Computed values

rearranged form of amorphous InGaZnO4 with OH, then modified (added HF: 5.2 per nm²), recoil ejection of Zn(OH2) from the surface, kick along the outward normal to the group Zn(OH2) as a whole, which has 2 Zn-O and 2 Zn-F bonds to the surface and whose Zn lies 2.09 Å below the highest atom, 1.16 nm² cell at 0 K | HSE06 on r²SCAN geometries (remark: not checked against measurements; a learned potential made the glass) | frozen-atom removal energy (to take neutral Zn(OH2) far away with every atom frozen) 10.09 eV
Al(CH3)2F adsorbed on the Al/Ru-terminated RuAl(110) surface | detailed balance with unit sticking on optB88-vdW//rev-vdW-DF2 (remark: the same calculation in rev-vdW-DF2 missed its lab check on binding energies; some starts fell apart, so it may be short-lived) | log10 of the desorption rate constant in s⁻¹ (200 °C) -0.3 | log10 of the desorption rate constant in s⁻¹ (300 °C) 2.8 | log10 of the desorption rate constant in s⁻¹ (400 °C) 5.0
clean W(110) surface, band of the W-O stretch of O bonded to Mo and W (mixed with the Mo-O stretch of O bonded to Mo and W; one mode per cell) at the reacting site after the step MoOCl4 → MoOCl3* + Cl*, 1.1 nm² cell | r²SCAN+rVV10 (remark: the product may have lower forms) | mean length of the stretching bonds 1.879 Å | Cartesian force constant between the bond's two atoms (along the bond) 15.8 eV/Å²
missing O atom near the interface of amorphous La2O3 with amorphous HfO2, 2.3 Å into the amorphous La2O3 from interface 1, at a site bonded to 4 La | HSE06 (remark: one site in one model; the glass itself may hold the carrier; this method missed its lab check) | transition level above valence band of amorphous La2O3 (0/-1) 4.07 eV | transition level below conduction band of amorphous La2O3 (0/-1) 0.65 eV | transition level above valence band of amorphous HfO2 (0/-1) 4.77 eV | transition level below conduction band of amorphous HfO2 (0/-1) 0.79 eV